formula  case  method  remark  result
Mo (bcc) grain boundary (Σ3, twist, (110) plane) with Cl solute  one solute per 0.84 nm² of boundary area  RPBE  only its sign in r2SCAN was checked against measurements  effect of solute on work of separation, per solute atom, Rice-Wang (positive = cohesion-enhancing, negative = embrittling), without solute rearrangement to other surface sites -4.30 eV
F segregated at the Σ3 (111)[1$\bar{1}$0] symmetric tilt grain boundary in fcc Cu  one solute per 0.66 nm² of boundary area  DFT-PBEsol  only its sign in r2SCAN was checked against measurements  effect of solute on work of separation, per solute atom, Rice-Wang (positive = cohesion-enhancing, negative = embrittling), without solute rearrangement to other surface sites -1.75 eV
S at the Σ5 symmetric tilt grain boundary on the (210) plane with [001] tilt axis in fcc Ir  one solute per 0.83 nm² of boundary area  RPBE  only its sign in r2SCAN was checked against measurements; the fracture surfaces are metastable  effect of solute on work of separation, per solute atom, Rice-Wang (positive = cohesion-enhancing, negative = embrittling), without solute rearrangement to other surface sites -2.53 eV
substitutional Ta on Si sites at the Σ11 (113)[1$\bar{1}$0] symmetric tilt grain boundary of fluorite-type CoSi$_{2}$  one solute per 0.94 nm² of boundary area  DFT-PBEsol  not checked against measurements; the fracture surfaces are metastable  effect of solute on work of separation, per solute atom, Rice-Wang (positive = cohesion-enhancing, negative = embrittling), ground-state solute site on either fracture surface 0.01 eV
Hf at the Cu(111)/TiN(111) coincidence interface with N-terminated TiN  0.66 nm² of interface per solute atom, surface cell ratio 4:3, relative rotation 30°, residual TiN strain -2.4% / -2.4%  DFT-PBEsol  the same calculation in r2SCAN missed its lab check; an idealized interface, with no sites tried inside the TiN; the two sides sheared, so it depends on the coverage  Rice-Wang embrittlement energy per solute atom, signed negative for embrittlers and positive for cohesion enhancers, solute ending up on the Cu fracture surface 2.64 eV
Mn substituting for Al at the Σ3 (111)[1-10] symmetric tilt grain boundary in CsCl-type IrAl  one solute atom per 0.62 nm²  RPBE  not checked against measurements; the fracture surfaces are metastable  effect of solute on work of separation, per solute atom, Rice-Wang (positive = cohesion-enhancing, negative = embrittling), ground-state solute site on either fracture surface 0.12 eV
S substituting for Si at the coincidence interface of Si-terminated NiSi2(111) with Ti-terminated TiN(111)  0.88 nm² of interface per solute atom, surface cell ratio 7:12, relative rotation 10.9°, residual TiN strain -2.8% / -2.8%  RPBE  the same calculation in r2SCAN missed its lab check; an idealized interface, with no sites tried inside the TiN; the conductor would break within itself first  free-surface minus interface segregation energy per solute atom (Rice-Wang, negative = embrittling), with the solute on the NiSi$_{2}$ fracture surface -0.11 eV
interstitial C at the metastable form of the coincidence interface of Al-terminated θ-CuAl2(001) with N-terminated WC-type TaN(0001)  1.08 nm² of interface per solute atom, surface cell ratio 3:15, relative rotation 15°, residual TaN strain 0.1% / -3.7%  DFT-r2SCAN  this method missed its lab check; an idealized interface, with no sites tried inside the TaN; the clean interface may be only metastable; a lower structure may exist; the fracture surfaces are metastable; a lower, rearranged form isn't counted; the conductor would break within itself first  free-surface minus interface segregation energy per solute atom (Rice-Wang, negative = embrittling), with the solute on the TaN fracture surface 0.14 eV; ΔW$_{sep}$ (solute on the TaN fracture surface) 0.02 J m-2
Cl substituting for Al at the RuAl(110)/Si-terminated 3C-SiC(111) coincidence interface  1.64 nm² of interface per solute atom, surface cell ratio 13:20, relative rotation 16.1°, residual SiC strain 0.8% / -1.3%  DFT-PBEsol  the same calculation in r2SCAN missed its lab check; an idealized interface, with no sites tried inside the SiC; includes a transfer of charge that parted faces wouldn't have  free-surface minus interface segregation energy per solute atom (Rice-Wang, negative = embrittling), with the solute on the SiC fracture surface -1.62 eV
interfacial F in coherently matched Ir(111)/Ru(0001)  Γ = 1/0.77 atoms/nm², 1:1 interface supercell, twisted by 0°, Ru lattice strained 0.5% and 0.5%  DFT-PBEsol  the same calculation in r2SCAN missed its lab check; an idealized interface, with no sites tried inside the Ru; the conductor would break within itself first  Rice-Wang embrittlement energy per solute atom, signed negative for embrittlers and positive for cohesion enhancers, solute ending up on the Ir fracture surface -4.18 eV
P substituting for W at the (114)[1-10] symmetric tilt grain boundary in C11b WSi2  one solute atom per 0.82 nm²  DFT-r2SCAN  not checked against measurements  effect of solute on work of separation, per solute atom, Rice-Wang (positive = cohesion-enhancing, negative = embrittling), ground-state solute site on either fracture surface -2.70 eV; ΔW$_{sep}$ per unit area with the solute on its preferred fracture surface, at the most stable site -0.53 J m-2; segregation energy at the free surface for the solute in its preferred site on either fracture surface, zero at a substitutional site in bulk WSi$_{2}$ (negative = segregates) -5.24 eV
interstitial B atom at the (211) twin interface of MoSi$_{2}$ (C11b)  one solute per 0.85 nm² of boundary area  RPBE  not checked against measurements  effect of solute on work of separation, per solute atom, Rice-Wang (positive = cohesion-enhancing, negative = embrittling), ground-state solute site on either fracture surface -0.94 eV
ruthenium substituting for nickel at the Σ9 (221)[1$\bar{1}$0] symmetric tilt grain boundary in CsCl-type NiAl  one solute per 0.74 nm² of boundary area  RPBE  not checked against measurements; the cut leaves faces that lie above the crystal's plain ones  effect of solute on work of separation, per solute atom, Rice-Wang (positive = cohesion-enhancing, negative = embrittling), ground-state solute site on either fracture surface -0.08 eV
Ti-site Ag at the (011) twin boundary in the C54 phase of TiSi$_{2}$  one solute atom per 1.13 nm², Miller indices for the setting with short a, intermediate b and long c  DFT-PBEsol  not checked against measurements; the fracture surfaces are metastable  effect of solute on work of separation, per solute atom, Rice-Wang (positive = cohesion-enhancing, negative = embrittling), ground-state solute site on either fracture surface -1.83 eV
Cu-site Ta at the symmetric tilt grain boundary with (101) boundary plane and [010] tilt axis in θ-CuAl$_{2}$  one solute per 0.92 nm² of boundary area  DFT-PBEsol  not checked against measurements; a lower structure of the clean boundary exists  effect of solute on work of separation, per solute atom, Rice-Wang (positive = cohesion-enhancing, negative = embrittling), ground-state solute site on either fracture surface -0.18 eV
chlorine on Al sites in the RuAl(110) / Ti-terminated TiN(111) coincidence interface  1.64 nm² of interface per solute atom, surface cell ratio 13:21, relative rotation 11.3°, residual TiN strain 1.7% / -1.2%  DFT-r2SCAN  this method missed its lab check; an idealized interface, with no sites tried inside the TiN; a lower, rearranged form isn't counted; the conductor would break within itself first  free-surface minus interface segregation energy per solute atom (Rice-Wang, negative = embrittling), with the solute on the RuAl fracture surface -2.27 eV; ΔW$_{sep}$ (solute on the RuAl fracture surface) -0.22 J m-2